First-principles data

Mo₈C₃P (P422) by mBEEF (remark: doubtful: it includes the strain energy of another functional's geometry) -> alloy formation enthalpy from the I4/mcm parent compounds Mo₂P and Mo₂C 49.38 meV per atom
Y2SiS (I41/amd), (101) surface, 10.1 Å film by r2SCAN -> specific surface energy 1.32 J/m2
LaIrAuAl5 (Imm2) by r2SCAN -> cell parameter a 4.135 angstrom, unit cell dimension b 7.330 angstrom, c 9.958 angstrom
ε-molybdic anhydride, P_Mo, 12.5% P substitution by rVV10 -> net μ_spin per cell 1 μB, maximum local spin moment 0.474 μB
BaPtSi₃ (I4mm), Pd_Pt, 1 out of 5 by PBEsol -> density of states N(E) averaged over approximately E_F ± 0.4 eV 0.322 states/eV per atom
CdHg2Zn2Te5 (C2), (100) surface, 20.0 Å film by PBEsol -> E_vac − E_VBM 5.33 eV
In8PAs6Sb (Cm), neutral In vacancy (site 3 of 8), 32-atom cell, from the pure elements by PBEsol (remark: doubtful: it relaxed to a cell whose proportions differ from the given one's by over 8%) -> ΔE_f 3.19 eV
RbKBrI (P4/mmm), V_Rb×, supercell of 32 atoms by PBEsol -> mean outward relaxation of the nearest neighbours around the defect 0.075 angstrom, maximum host-atom displacement Δr_max 0.146 angstrom